ordered Ta₀.₂₅Nb₀.₇₅P (#1), neutral vacancy on the P sublattice (site 4 of 5), 32-atom supercell by r2SCAN+SOC -> computed energy separation between the highest filled and lowest empty states 0.000 eV
ordered ZnS₀.₂₅Se₀.₂₅Te₀.₅ (#160) by LDA -> computed energy separation between the highest filled and lowest empty states 0.197 eV
BaRhBiO6 (P312), neutral O vacancy, 27-atom cell by r2SCAN+rVV10 -> computed energy separation between the highest filled and lowest empty states 0.053 eV
HgAg₂Br₄ (#121), Se at the Br position, on 1 of 20 sublattice sites by GW (G0W0@r2SCAN) -> computed energy separation between the highest filled and lowest empty states 1.378 eV